DFT results

With PET-MAD (a learned potential), we obtain for Ge hopping along Si³⁺-Si³⁺-O in amorphous SiO2 with an oxygen vacancy (entry 5: Si-Si 2.32 Å, Si-O-Si 148°) an E_form vs. the atom in crystalline Si of 3.16 eV and a total-energy change for the migration step of 0.853 eV.

Calculations on Si hopping along Si³⁺-O-Si⁴⁺ at a Si(110)/SiO2 interface, model D (across 28: Si-O-Si 158°) with PET-MAD (a learned potential) yield an E_form vs. the atom in crystalline Si of 3.93 eV and a total-energy change for the migration step of 0.161 eV.

With DFT-HSE06, we obtain for the Si⁰ → Si³⁺ → O pathway for C diffusion at the Si(110)–SiO2 interface (model H, entry 38, Si–Si = 2.33 Å, Si–O–Si = 137°) an E_form vs. the atom in crystalline Si of 0.363 eV, a total-energy change for the migration step of 3.95 eV and a migration energy of 4.26 eV.

Calculations on the P jump via O-Si⁴⁺-O (Si(110)/SiO2 interface, model C, around site 30, ∠Si-O-Si 156°/147°) with r2SCAN (VASP, on a learned potential's structure) yield an E_form vs. the atom in crystalline Si of 4.02 eV and a total-energy change for the migration step of 0.215 eV.